Calculated properties

CoRbO2 [I-42d, #122] / r2SCAN+U / maximum on-site magnetic moment: 2.73 μB / μ0M: 0.00 T
SnTi3B [Pm-3m, #221] / r2SCAN+rVV10 / calculated density: 5.73 g/cc / signed distance to the hull of all other phases (positive above): 65 meV atom⁻¹ / atomization energy per atom: 5.45 eV per atom / Fermi-level density of states: 0.63 per eV per atom
thulium stannate [Fd-3m, #227] / DFT (r2SCAN) (remark: 4f levels left out) / theoretical energy band gap: 3.55 eV
BiTh [Pm-3m, #221], (211)-oriented surface / DFT (r2SCAN) / work function φ: 3.53 eV
zinc hydroxide [P21/c, #14] / r2SCAN+rVV10 / calculated density: 4.26 g/cc / signed distance to the hull of all other phases (positive above): 51 meV atom⁻¹ / atomization energy per atom: 3.67 eV per atom; vs observed: Zn(OH)2 (ε, P212121): density 3.053 g/cm³
Al2BeTe4 [I-42m, #121] / HSE06+D3 / theoretical smallest direct gap: 2.42 eV / calculated density: 4.98 g/cc / signed distance to the hull of all other phases (positive above): -10 meV atom⁻¹
Pb2GeClF5 [Cm, #8] / HSE06+D3 / theoretical energy band gap: 4.32 eV
demicheleite-(Cl) (bismuth sulfochloride) / DFT (r2SCAN) / optical dielectric constant calculated with r2SCAN: 7.44